DFT results

amorphous SiO₂ with 4.1 OH/nm², reaction [C4H10O2Si]H* + HfCp(NMe2)3 → [C4H10O2Si]Hf(C5H5)(NMe2)2* + HNMe2 (HfCp(NMe2)3 = (cyclopentadienyl)tris(dimethylamido)hafnium) at a full inhibitor layer of butyltrihydroxysilane (bound by Si(nBu)(OH)3 + H* → SiC4H11O2* + H2O; 2.8 per nm²), less one molecule per cell,, simulation cell cross-section 1.45 nm²
functional: ωB97M-V//r2SCAN+rVV10
remark: not checked against measurements; one patch of a glass that a learned potential made; the slab has a lower form
transition-state energy referenced to the reactants at infinite separation: -1.00 eV
final-state energy with products adsorbed, relative to reactants at infinite separation: -2.21 eV
reaction energy from the separated reactants to the separated products: -1.53 eV